Simulation summary

| formula | symmetry | functional | 16 component of the elastic stiffness tensor in Voigt notation [GPa] |
|---|---|---|---|
| ZnInGaTe₄ | I4̄ | r2SCAN+rVV10 | 0.8 |